Calculated properties

formula & space group & theory & result \\
\hline
K$_5$(PO$_4$)F$_2$ & Amm2 & r²SCAN & E_above_hull 50 meV/atom; cohesive energy (E$_{coh}$) 4.25 eV/atom; ρ$_{calc}$ 2.55 g/cm3 \\
RbAgTeCl$_6$ & P312 & r2SCAN+rVV10 & E_above_hull 55 meV/atom; cohesive energy (E$_{coh}$) 2.69 eV/atom; ρ$_{calc}$ 3.11 g/cm3; ΔH$_f$ (incl. SOC) -1.089 eV/atom \\